Calculations on Ni3MoTe4 (P-43m) with DFT (r2SCAN) yield a magnetization M of 0.21 μ_B/atom.

Calculations on Li2BaZn2O4 (P4/m) with DFT (r2SCAN) yield a magnetization M of 0.00 μ_B/atom.